At the HSE06-D3//r²SCAN+rVV10 level, AlMe3 adsorbed on bare amorphous HfO2 (intact molecule, surface coverage 0.84 nm^-2) (remark: not checked against measurements; one small patch, and a learned potential made the glass; counts from the monomer, though the vapour can be largely dimers) shows an adsorption energy, defined as E(adsorbate/surface) − E(surface) − E(free adsorbate) of -2.58 eV.
At the rev-vdW-DF2//r²SCAN+rVV10 level, Zr(NEtMe)4 adsorbed on Si(100)-(2×1), with one OH and one H on each dimer, and every OH on the same side of the row (intact molecule, surface coverage 0.42 nm^-2) (remark: not checked against measurements; at best metastable, as a reacted form is lower in r2SCAN+rVV10) shows an adsorption energy, defined as E(adsorbate/surface) − E(surface) − E(free adsorbate) of -0.99 eV.
According to ωB97M-V//r²SCAN+rVV10, MeOH adsorbed on α-cristobalite SiO2(101) with 4.9 Si-CH3 per nm² (coverage 0.61 per nm², intact) (remark: not checked against measurements) has an adsorption energy, defined as E(adsorbate/surface) − E(surface) − E(free adsorbate) of -0.40 eV.
According to RPBE-D3//r²SCAN+rVV10, SbCl₃ adsorbed on the hydroxylated α-Al₂O₃ (0001) surface (15.3 bridging OH nm⁻²) (intact molecule, surface coverage 0.73 nm^-2) (remark: not checked against measurements) has an adsorption energy, defined as E(adsorbate/surface) − E(surface) − E(free adsorbate) of -0.98 eV.
At the r²SCAN+rVV10//rev-vdW-DF2 level, chd adsorbed on Mo(111) (chd: 1,3-cyclohexadiene) (remark: the same calculation in rev-vdW-DF2 missed its lab check) shows an energy of adsorption (negative = exothermic) of -2.82 eV and a ΔE_f [CH₄(g)/H₂(g) reference] of 4.58 eV.
At the vdW-DF2 level, Me2S adsorbed on bare Cu(111) (intact molecule, surface coverage 1.14 nm^-2) (remark: the same calculation in r2SCAN+rVV10 missed its lab check) shows an adsorption energy, defined as E(adsorbate/surface) − E(surface) − E(free adsorbate) of -0.60 eV.
According to r²SCAN+rVV10, AlMe3 adsorbed on TiN(111), with a full layer of F in the places of the next N (intact molecule, surface coverage 1.08 nm^-2) (remark: not checked against measurements; an idealized termination; counts from the monomer, though the vapour can be largely dimers) has an adsorption energy, defined as E(adsorbate/surface) − E(surface) − E(free adsorbate) of -0.54 eV.